DFT results

crystal	symmetry	system	method	result
Ag$_2$CdI$_4$	#121	-	PET-MAD-S 1.6 (machine-learned potential)	V/N 38 Å^3/atom
Cs2Ac2SeS3	Pm	+0.8% uniaxial strain along [100]	DD-RSH-CAM	calculated bandgap energy 4.3 eV
Ba2Ca2GaSn	P-1	-	BEEF-vdW	calculated bandgap energy 0.0 eV
TaNb2Cr2Mo	Cmmm	-	DFT (r2SCAN)	lowest zone-center optical phonon frequency (negative if imaginary) 70.83 1/cm